First-principles data

r²SCAN+rVV10 predicts that K₂Hg₃Sn₂S₈ (space group #41) has an n-type DOS effective mass of 0.38 m_0, a conduction-band effective DOS at 300 K of 5.9e+18 cm⁻³, an energy separation between the two lowest conduction bands of 0.52 eV, a hole eff. mass of 0.97 m_0, a hole DOS mass mdh of 0.92 m_0 and an effective density of states for holes at T = 300 K of 2.2e+19 cm⁻³.
r²SCAN+rVV10 gives Fr₂K₅O₂Cl₃ (space group #139) an n-type DOS effective mass of 0.41 m_0, a conduction-band effective DOS at 300 K of 6.7e+18 cm⁻³, an energy separation between the two lowest conduction bands of 0.72 eV, a hole eff. mass of 2.1 m_0, a hole DOS mass mdh of 5.3 m_0 and an effective density of states for holes at T = 300 K of 3.1e+20 cm⁻³.